DFT results

1. solid Hf(C6H10NO2)2(OtBu)2 (C6H10NO2 has SMILES CC([O-])=CC(=O)N(C)C), molecular crystal, space group C2/c, 2 formula units per primitive cell, hypothetical packing copied from the Ti analogue: r²SCAN+rVV10//rev-vdW-DF2 (remark: the same calculation in rev-vdW-DF2 missed its lab check on differences between like compounds) sublimation enthalpy at 298 K 160.4 kJ/mol
2. solid Sn(C7H11N2)2 (C7H11N2 has SMILES CN(C)Cc1ccc[n-]1), molecular crystal, space group P21/c, Z = 4 in the primitive cell: r²SCAN-D4//rev-vdW-DF2 (remark: the same calculation in rev-vdW-DF2 missed its lab check on differences between like compounds) sublimation enthalpy at 298 K 117.4 kJ/mol
3. sublimation 1/2 Al2(C8H15N2)2(Et)4(s) → AlC12H25N2(g) (C8H15N2 has SMILES CCC(C)N=C1CCC[N-]1), molecular crystal, space group P21/c, Z = 2 in the primitive cell: rev-vdW-DF2 (remark: this method missed its lab check on differences between like compounds; this functional's sublimation energies depend on the pseudopotentials) sublimation enthalpy at 298 K 136.4 kJ/mol
4. VF5(s) → VF5(g), chain structure, space group Pnma, 8 formula units per primitive cell: rev-vdW-DF2 (remark: this method missed its lab check on differences between like compounds; this functional's sublimation energies depend on the pseudopotentials) sublimation enthalpy at 298 K 36.1 kJ/mol
5. sublimation 1/2 Hf2(C6H15NSi)2(NMe2)4(s) → HfC10H27N3Si(g) (C6H15NSi has SMILES CC(C)(C)[Si](C)(C)[N-2]), molecular crystal, space group P21/c, Z = 2 in the primitive cell: r²SCAN-D4//rev-vdW-DF2 (remark: the same calculation in rev-vdW-DF2 missed its lab check on differences between like compounds) sublimation enthalpy at 298 K 344.3 kJ/mol